## CaSn3O7 [P-1]
DFT-r2SCAN results
K0: 160 GPa

## CaGdLuO4 [Imma]
DFT-r2SCAN results
K0: 121 GPa

## BaMoO2F4 [P1]
DFT-r2SCAN results
K0: 39 GPa

## Li₃YN₂ [P3̄m1, #164]
DFT-r2SCAN results
K0: 115 GPa

## Bi3SbSe6 [P21/m]
r2SCAN+rVV10 results
K0: 31 GPa

## Mg₂FeRu(P₂O₇)₂ [P1̄, #2]
r2SCAN+D4 results
K0: 127 GPa

## SnGe₉ [P2/c, #13]
r2SCAN+rVV10 results
K0: 69 GPa

## Ti2MoReRh2C3 [R3m]
DFT-r2SCAN results
K0: 279 GPa

## Y₃Ru₄Si₄ [I4/mmm, #139]
DFT-r2SCAN results
K0: 127 GPa

## CaCoGa₅ [P4/mmm, #123]
DFT-r2SCAN results
K0: 78 GPa

## Zr₁₃N₁₅ [P1̄, #2]
DFT-r2SCAN results
K0: 231 GPa

## Pd₆B [C2/c, #15]
DFT-r2SCAN results
K0: 173 GPa

## Y₄PbSb₃ [I4/mmm, #139]
r2SCAN+rVV10 results
K0: 64 GPa

## CsHf₈N₁₁ [P3̄m1, #164]
DFT-r2SCAN results
K0: 57 GPa

## Ni₆Cu₃Ga₂Si [Immm, #71]
DFT-r2SCAN results
K0: 197 GPa

## RbCu₆O₈ [Pmmm, #47]
DFT-r2SCAN results
K0: 53 GPa

## Ta₃V₂BeSi₃ [Pnma, #62]
DFT-r2SCAN results
K0: 207 GPa

## CsRbBa3IrTa3O13 [Cmcm]
r2SCAN+rVV10 results
K0: 121 GPa

## NaSbTeO₆ [P3̄1c, #163]
DFT-r2SCAN results
K0: 67 GPa

## GaAlGeO5 [P21/c]
DFT-r2SCAN results
K0: 239 GPa

## CoSi₄ [P4/mmm, #123]
DFT-PBEsol results
K0: 153 GPa

## GaRh₃O₆ [R3, #146]
DFT-r2SCAN results
K0: 244 GPa

## Ba₂SrTa₂O₅N₂ [I4/mmm, #139]
DFT-r2SCAN results
K0: 133 GPa

## NbBe₂C₂ [P3̄m1, #164]
DFT-r2SCAN results
K0: 252 GPa

## Mg₃TaN₄ [I4/mmm, #139]
DFT-r2SCAN results
K0: 185 GPa

## TlInO₂ [R3̄m, #166]
DFT-r2SCAN results
K0: 106 GPa

## Mn₃(AsO₄)₂ [P4₃32, #212]
r2SCAN+U results
K0: 120 GPa

## CuInZr₂S₆ [P2₁/m, #11]
r2SCAN+rVV10 results
K0: 47 GPa

## W₇Mo [R3̄m, #166]
DFT-r2SCAN results
K0: 315 GPa

## YZrRe₃Os [P6₃mc, #186]
DFT-r2SCAN results
K0: 241 GPa

## HfTi₃N [Pmn2₁, #31]
DFT-r2SCAN results
K0: 143 GPa

## Sb3O3(BO3) [P-1]
DFT-r2SCAN results
K0: 25 GPa